BiSb3S2Te4 in Cm was studied in DFT (PBE), where its electron effective mass m* equals 0.14 m₀.
Within r²SCAN+rVV10, Cl replacing S (ClS) in Ga2SeS in P-6m2 (1 in 8) (remark: doubtful: the moment doesn't fit the electron count, so bands are partly filled on this k-mesh) is found to have a net spin magnetisation per cell of 0.778 μB and a maximum site-projected spin moment of 0.060 μB.
Within rev-vdW-DF2, a sheet of InGaSeTe in Cm (1 layer) (remark: doubtful) is found to have an IP of 5.52 eV.
Within mBJ, Mg3CdO4 in P4/mmm (under -1% of biaxial strain in the (001) plane) is found to have a calculated width of the largest electronic gap close to EF of 2.896 eV and a calculated HOMO-LUMO energy gap ΔEHL of 2.896 eV.
NbW2Mo3 in Cmm2 was studied in PET-OMat-S (machine-learned potential), where its bulk modulus equals 250 GPa.
ScNb2VB4 in Amm2 was studied in DFT (PBE), where its lowest zone-centre optic mode frequency (negative when imaginary) equals 209.8 1/cm.
Within MACE-MPA-0 (machine-learned potential), In2Te5 in I4/m is found to have a bulk modulus of 13 GPa.
Within DFT (PBEsol), Zn at a substitutional site (ZnSc) in face-centered cubic Sc (1 in 27) is found to have a substitutional energy of -0.13 eV.
F replacing C (FC) in Hf2CH in R-3m (1 in 7) was studied in PET-MAD-S 1.6 (machine-learned potential), where its substitutional energy equals -0.10 eV.
Within DFT (PBEsol), YGaSc3InN6 in Cm is found to have an average volume per atom of 11.7 Å³ per atom.
A (0001) slab of α-quartz-type CO2 (6.1 Å film) was studied in HSE06@PBE, where its calculated Eg equals 7.28 eV.
Within PET-OMAD-S (machine-learned potential), AlIn5P3As3 in Pm is found to have an average volume per atom of 25.9 Å³ per atom.
Within PET-MAD-S 1.6 (machine-learned potential), TaNbC in P3m1 is found to have an E_f of -0.67 eV atom⁻¹.
Within TPSS, CaMgTi4O8 in Amm2 is found to have a density of states within about 0.4 eV of the Fermi energy of 0.417 states/eV per atom, a spin polarisation in the vicinity of the Fermi level of 11.58 % and a maximum site-projected spin moment of 0.193 μB.
A (010) slab of VWCo2Si2 in Pmc2_1 (20.4 Å film) was studied in DFT (r2SCAN) (remark: doubtful: it includes the strain energy of another functional's geometry), where its surface formation energy equals 3.14 J/m^2.
The (100) surface of HfO2 in P42/nmc (10.8 Å film) was studied in DFT (PBEsol) (remark: doubtful: the cells may differ in a second way, such as a distortion that only some of them made, so their differences needn't come from the stated change), where its IP equals 5.89 eV.
Al2PAs in R3m was studied in DFT (r2SCAN), where its calculated Eg equals 1.72 eV.
A neutral Ge antisite on the Si site (GeSi) in GeSiO4 in P2_1/c (36-atom cell, from the pure elements) was studied in PBE+D3(BJ) (remark: doubtful: it includes the strain energy of another functional's geometry), where its ΔEf equals 3.32 eV.
Within DFT (PBE), a neutral Cd vacancy (VCd) (site 1 of 4) in Cd4Hg2S5Te in P1 (24-atom cell) is found to have an average displacement of first-nearest-neighbor atoms away from the defect site of -0.051 Å and a largest atomic shift in the host crystal of 0.206 Å.
Within WC, Pt3Au in Pm-3m is found to have a density of states within about 0.4 eV of the Fermi energy of 1.050 states/eV per atom.
Within DFT (PBEsol), the (0001) surface of TaGe2 in P6222 (4.5 Å film) is found to have a mean NN distance of 2.622 Å, a film thickness (nucleus to nucleus) of 2.529 Å and a minimum interatomic distance of 2.622 Å.
Zn3CdSe4 in P-43m was studied in Stillinger-Weber (force field), where its vL (polycrystal) equals 4.460 km/s, its vt (polycrystal) equals 2.376 km/s and its θD from the mean sound velocity equals 274.3 K.
A (110) slab of Sc3InN4 in P4/mmm (11.3 Å film) was studied in DFT (PBEsol), where its calculated Eg equals 0.84 eV.
Ba2Pd4PNSb2 in P4mm was studied in DFT (PBE) (remark: doubtful: it includes the strain energy of another functional's geometry), where its ΔE_mix vs. P4mm BaPd2PSb and P4mm BaPd2NSb equals 28.67 meV/atom.